cubic VCo2Be in Fm-3m
functional: DFT (r2SCAN)
net moment: 0.00 μB/atom

cubic Lu3Al5O12 in Ia-3d
functional: hybrid DFT (HSE06)
net moment: 0.00 μB/atom